Simulation summary

With r2SCAN+rVV10, we obtain for cation-anion co-doped ZrO2 (Y on 3.12% of metal sites, Cl on 1.56% of anion sites) in the antipolar orthorhombic Pbca phase (fully relaxed, single Zr31YO63Cl SQS) an effective coordination number of Cl of 3.2 and a mean bond length of Cl of 2.499 Å.